Computed values

r2SCAN+rVV10 run on Ca-Ti co-doped wurtzite AlN with 8.33% Ca and 8.33% Ti on the cation sites, (0001) epitaxial film, biaxial strain of -2%, alloy modelled by one Al40Ca4Ti4N48 SQS, spatially uniform P reversal passing through hexagonal BN-like layers (remark: this method missed its lab check; real films switch at far lower fields) finished: intrinsic switching field from the maximum slope of the energy path, forward = 41.3 MV/cm, intrinsic coercive field from max. dE/dP along the path, backward switching = 40.0 MV/cm
LDA run on Ti-substituted Pca2₁ HfO2, 12.5% of cation sites, (111) thin film, in-plane biaxial strain 0%, one Hf28Ti4O64 quasirandom supercell, homogeneous ferroelectric switching with the path passing through the tetragonal polymorph (remark: the same calculation in r2SCAN+rVV10 missed its lab check; the tetragonal structure is distorted; real films switch at far lower fields) finished: intrinsic switching field from the maximum slope of the energy path, forward = 12.7 MV/cm, intrinsic coercive field from max. dE/dP along the path, backward switching = 17.8 MV/cm
r2SCAN+rVV10 run on wurtzite-type AlN containing O at 6.25% of anion sites and charge-balancing cation vacancies at 2.08% of cation sites, (0001) film at -1% biaxial strain, Al47N45O3 cell, uniform polarization reversal through the layered hexagonal structure (remark: this method missed its lab check; real films switch at far lower fields) finished: intrinsic switching field from the maximum slope of the energy path, forward = 43.1 MV/cm, intrinsic coercive field from max. dE/dP along the path, backward switching = 43.2 MV/cm
LDA run on wurtzite Al0.67Sc0.33N with Zn on 2.08% of the cation sites and Si on 2.08% of the cation sites, stress-free, one quasi-random Al30Sc16SiZnN48 cell, uniform polarization reversal through the layered hexagonal structure (remark: the same calculation in r2SCAN+rVV10 missed its lab check; real films switch at far lower fields) finished: intrinsic switching field from the maximum slope of the energy path, forward = 8.5 MV/cm, intrinsic coercive field from max. dE/dP along the path, backward switching = 7.7 MV/cm